DFT results

Task: estimate the PET-MAD-S 1.6 (machine-learned potential) result for N3NbTa2 (#189) (at 2 GPa).
Answer: cell volume per atom 11.3 Å³ per atom

Task: estimate the DFT-PBEsol result for Fe2Ni3Pt3 (#99) ((001) in-plane biaxial strain of -0.75%).
Answer: cell volume per atom 12.5 Å³ per atom

Q: What does rev-vdW-DF2 give for GeO4Pb3 (#8)?
A: The cell volume per atom is 18.0 Å³ per atom.

Task: estimate the DFT-r2SCAN result for In4NP2Sb (#8).
Answer: cell volume per atom 24.7 Å³ per atom